With r2SCAN+rVV10, we obtain for Bi2In4S9 (space group P21/m, #11) a bismuth 6s occupation number per atom of 1.9, an occupied Bi 6s band centre relative to the VBM of -9.78 eV, a bismuth 6p occupation number per atom of 2.2, an indium 5s occupation number per atom of 0.9, an occupied In 5s band centre relative to the VBM of -5.90 eV and an indium 5p occupation number per atom of 1.5.
Calculations on PdPtAg (space group P3m1) with DFT (r2SCAN) yield a palladium 4d occupation number per atom of 9.3, a mean energy of the filled palladium 4d states measured from the Fermi level of -2.25 eV, a platinum 5d occupation number per atom of 9.0, a mean energy of the filled platinum 5d states measured from the Fermi level of -2.86 eV, a silver 4d occupation number per atom of 9.8 and a mean energy of the filled silver 4d states measured from the Fermi level of -4.36 eV.
Calculations on Ti2Be17 (space group R-3m) with DFT (r2SCAN) yield a titanium 3d occupation number per atom of 2.8 and a mean energy of the filled titanium 3d states measured from the Fermi level of -1.72 eV.
With DFT (r2SCAN), we obtain for TaNbFe (space group I4mm, #107) a tantalum 5d occupation number per atom of 4.0, a mean energy of the filled tantalum 5d states measured from the Fermi level of -2.46 eV, a niobium 4d occupation number per atom of 4.3, a mean energy of the filled niobium 4d states measured from the Fermi level of -2.40 eV, an iron 3d occupation number per atom of 6.8 and a mean energy of the filled iron 3d states measured from the Fermi level of -2.32 eV.
With r2SCAN+U, we obtain for NaTl2Ni2F7 (space group I4/mmm) a thallium 6s occupation number per atom of 1.8, an occupied Tl 6s band centre relative to the VBM of -2.36 eV, a thallium 6p occupation number per atom of 0.5, an occupied Tl 6p band centre relative to the VBM of -3.33 eV, a nickel 3d occupation number per atom of 8.1 and an occupied Ni 3d band centre relative to the VBM of -1.86 eV.
Calculations on Hf2Rh2BiAs (space group Pm) with DFT (r2SCAN) yield a hafnium 5d occupation number per atom of 2.9, an occupied Hf 5d band centre relative to the VBM of -2.58 eV, a rhodium 4d occupation number per atom of 8.4, an occupied Rh 4d band centre relative to the VBM of -3.02 eV, a bismuth 6s occupation number per atom of 1.6 and an occupied Bi 6s band centre relative to the VBM of -11.82 eV.
Calculations on Ta2Mn3Ir (space group R-3m) with DFT (r2SCAN) yield a tantalum 5d occupation number per atom of 4.1, a mean energy of the filled tantalum 5d states measured from the Fermi level of -2.29 eV, a manganese 3d occupation number per atom of 5.7, a mean energy of the filled manganese 3d states measured from the Fermi level of -2.85 eV, an iridium 5d occupation number per atom of 7.9 and a mean energy of the filled iridium 5d states measured from the Fermi level of -3.89 eV.
Calculations on K2TlAgF6 (space group P21/c, #14) with DFT (r2SCAN) yield a silver 4d occupation number per atom of 9.9, an occupied Ag 4d band centre relative to the VBM of -0.93 eV, a fluorine 2p occupation number per atom of 5.7 and an occupied F 2p band centre relative to the VBM of -3.59 eV.
With DFT (r2SCAN), we obtain for TiCoRhSi (space group F-43m, #216) a silicon 3p occupation number per atom of 3.2 and a mean energy of the filled silicon 3p states measured from the Fermi level of -4.75 eV.
With DFT (r2SCAN), we obtain for RbB6 (space group Pm-3m, #221) a rubidium 4p occupation number per atom of 5.9, a mean energy of the filled rubidium 4p states measured from the Fermi level of -9.37 eV, a boron 2p occupation number per atom of 2.4 and a mean energy of the filled boron 2p states measured from the Fermi level of -3.22 eV.
Calculations on MnFe14Ge (space group Cmmm) with DFT (r2SCAN) yield a germanium 4p occupation number per atom of 3.4 and a mean energy of the filled germanium 4p states measured from the Fermi level of -4.45 eV.
With DFT (r2SCAN), we obtain for La4Rh12B3As (space group Im-3m, #229) a boron 2p occupation number per atom of 2.3, a mean energy of the filled boron 2p states measured from the Fermi level of -4.22 eV, an arsenic 4s occupation number per atom of 1.4, a mean energy of the filled arsenic 4s states measured from the Fermi level of -12.91 eV, an arsenic 4p occupation number per atom of 3.4 and a mean energy of the filled arsenic 4p states measured from the Fermi level of -5.07 eV.